First-principles data

formula; symmetry; system; theory; remark; result; measured
La36W5SbO72; P-1; -; r2SCAN; the magnetic order is undecided; magnetization M 0.01 μB per atom; -
zinc silicate-III; -; -; r²SCAN, quasi-harmonic to first order; -; "direction-averaged linear expansion coefficient αL(300 K) computed with the r2SCAN functional 2.3 10⁻⁶/K; average linear thermal expansion coefficient from 300 to 1000 K calculated with r2SCAN 3.7 10⁻⁶/K; r2SCAN Grüneisen parameter γ at 300 K 0.26; constant-volume thermal pressure coefficient at 300 K from the r2SCAN functional 0.60 MPa/K"; "Zn2SiO4 (R-3): linear thermal expansion coefficient 2.95 10⁻⁶/K (298 to 773 K); Zn2SiO4 (willemite, R-3): Grüneisen parameter 0.52 (high-temperature limit, thermal expansion)"
Ru16GaCa7O48; P-31m, trigonal; -; r2SCAN; -; bulk elastic modulus 116 GPa; -
PtPd2Sc8; C2/m, monoclinic; -; HSE06; -; calculated band-gap energy 0.00 eV; -
GaSrH5; Pnma, orthorhombic; -; r2SCAN; -; E_f -0.30 eV per atom; -
dihafnium nitride; P4_2/mnm, tetragonal; -; r²SCAN+rVV10; -; "crystal elongation from the Wulff construction 1.05; equilibrium crystal shape (ECS) flatness 1; proportion of the equilibrium particle surface occupied by the dominant facet type 46.9 %; mean surface energy of the equilibrium morphology 2.50 J/m^2; energy of formation of a 5 nm nanocrystal -1.104 eV per atom; sphericity Ψ of the equilibrium particle shape 0.95"; -
trirutile-type magnesium tantalate; -; -; r²SCAN+rVV10; -; magnetization M 0.00 μB per atom; -
R-niobium pentoxide (1 0 0); -; -; r2SCAN; -; E_surf 0.82 J/m^2; -
Co5Sc2B4 (0 1 0); Pbam, orthorhombic; slab: large; RPBE; -; RPBE ΔE_ads(*O) -2.07 eV; -
Pt5Co24; I-43m, cubic; interstitial carbon atom (C_i); r2SCAN; -; "binding energy (BE) of one additional C atom -1.15 eV; effective volume of one added carbon atom 4.2 Å3; change in total magnetic moment of the cell on adding one C atom -1.21 μB"; -
Cu2ZnSiSe2S2; C2; Nb on Cu's site; r²SCAN, against HSE06's band edges; -; "donor level below the CBM 0.57 eV; acceptor transition level relative to the valence band maximum 1.85 eV; photon energy ħω_max at the maximum of the defect emission band 0.86 eV"; -
SnRh2SrSb; P4/nmm, tetragonal; -; r2SCAN; the magnetic order is undecided; "largest atomic magnetic moment 0.21 μB; volume magnetization μ0M 0.00 T; magnitude of the spin polarisation of the Fermi-level density of states 0.00 %; E(lowest non-FM order) − E(FM) -1 meV per magnetic atom"; -
GeSiTe3; P-31m; neutral Ge vacancy; r²SCAN+rVV10; -; ΔM_tot per vacancy 0.00 μB; -
Zr2SiAs3; Pmn2_1, orthorhombic; -; r2SCAN; -; magnetization M 0.00 μB per atom; -
Fe2CoAl8; C2/m; -; r2SCAN; -; bulk elastic modulus 109 GPa; -
Li2Ca6Tl; Fmmm; -; r2SCAN; -; volume 34.3 A^3/atom; -